| crystal | system | method | remark | result |
|---|---|---|---|---|
| adsorbed NH<sub>3</sub> on the Ni-terminated (100) surface of δ-Ni<sub>2</sub>Si (axis setting b < a < c) | supercell area of 1.05 nm² | r²SCAN+rVV10//rev-vdW-DF2 | not checked against measurements; the program warned about an electronic state | average adsorption energy per adsorbate at a coverage of 7.6 nm⁻² (negative if bound) -0.66 eV |
| adlayer of dmbd on Al-terminated RuAl(100) | 1.61 nm² cell, dmbd: 2,3-dimethylbutadiene | r²SCAN+rVV10//rev-vdW-DF2 | not checked against measurements; a forced packing, past saturation; lies above a mixture of thinner and denser layers in rev-vdW-DF2 | average adsorption energy per adsorbate at a coverage of 3.1 nm⁻² (negative if bound) -1.17 eV |